Calculated properties

[PET-OMAD-S (machine-learned potential)] AlBN2 [P3m1], -1% biaxial strain in the (0001) plane: V/N = 8.0 A^3/atom